- Rh$_4$Fe intermetallic (#87): r2SCAN (remark: not the ground state) net moment 0.84 μB per atom
- CsClF (I4/mmm): PBEsol volume 27.9 Å³ per atom
- lanthanum scandium platinum germanide (LaScPt$_2$Ge$_2$) (#164): rev-vdW-DF2 energy of formation -1.12 eV per atom
- Ti2Au3 (C2/m): r2SCAN mean distance from the Au site to its 12 nearest neighbours 2.884 Å